First-principles data

compound & symmetry & system & method & nearest-neighbor distance of Re in bulk, q = -1 [Å] & Lowdin charge of Re, bulk defect in charge state -1 [e] \\
\hline
cubic Si & Fd$\bar{3}$m & Re substituting for Si at the 30° Shockley partial, Burgers vector 1/6⟨112⟩, line along ⟨110⟩, glide plane (111), core structure: glide set, with its core atoms paired along the line, one defect per 15.4 Å of line & DFT (r2SCAN) & 2.34 & 0.06 \\